Simulation summary

1. AgCuIn6 (space group C2/m, No. 12): SevenNet-l3i5 (machine-learned potential) lowest optical phonon frequency at Γ (imaginary shown as negative) 18.90 cm⁻¹
2. Ti2NBr (space group P-6m2): PBE lowest optical phonon frequency at Γ (imaginary shown as negative) 147.0 cm⁻¹
3. Mn2AuAl (space group Pmmm): PBEsol lowest optical phonon frequency at Γ (imaginary shown as negative) 127.6 cm⁻¹
4. AlAsGa4P4 (space group Imm2, No. 44): PET-OMat-S (machine-learned potential) lowest optical phonon frequency at Γ (imaginary shown as negative) 68.06 cm⁻¹
5. CoGeNiSi (space group P4mm, No. 99): PET-OMat-S (machine-learned potential) lowest optical phonon frequency at Γ (imaginary shown as negative) 142.5 cm⁻¹
6. ordered Sc0.5In0.5N (space group C2/m, No. 12): PET-OMat-S+D3(BJ) (machine-learned potential) lowest optical phonon frequency at Γ (imaginary shown as negative) 116.3 cm⁻¹
7. ordered Hg0.5Zn0.5Se (space group P63mc, No. 186): PET-MAD-S 1.6 (machine-learned potential) lowest optical phonon frequency at Γ (imaginary shown as negative) 20.58 cm⁻¹
8. Bi2InSbTe6 (space group Cm): PET-OMAD-S+D3(BJ) (machine-learned potential) lowest optical phonon frequency at Γ (imaginary shown as negative) 34.45 cm⁻¹
9. HfSnS4 (space group Imma): PET-OMAD-S (machine-learned potential) lowest optical phonon frequency at Γ (imaginary shown as negative) 41.89 cm⁻¹
10. HfMoN2 (space group P-6m2, No. 187): PET-MAD-S 1.6 (machine-learned potential) lowest optical phonon frequency at Γ (imaginary shown as negative) 146.4 cm⁻¹
11. GaNbS2Se2 (space group Pm, No. 6): PBE+D3(BJ) lowest optical phonon frequency at Γ (imaginary shown as negative) -84.95 cm⁻¹
12. PbSn4SeTe4 (space group I4mm): PET-MAD-S 1.6 (machine-learned potential) lowest optical phonon frequency at Γ (imaginary shown as negative) -79.16 cm⁻¹
13. AgCl2Cu (space group P3m1, No. 156): SevenNet-0 (machine-learned potential) lowest optical phonon frequency at Γ (imaginary shown as negative) 28.56 cm⁻¹
14. PtSi2Ti (space group Pmn21, No. 31): MACE-MPA-0 (machine-learned potential) lowest optical phonon frequency at Γ (imaginary shown as negative) 64.63 cm⁻¹
15. CoNa2O4Sn (space group C2/m, No. 12): CHGNet 0.3.0 (machine-learned potential) lowest optical phonon frequency at Γ (imaginary shown as negative) 102.8 cm⁻¹
16. As2AuBa2Pt (space group P-6m2, No. 187): PBEsol lowest optical phonon frequency at Γ (imaginary shown as negative) 49.91 cm⁻¹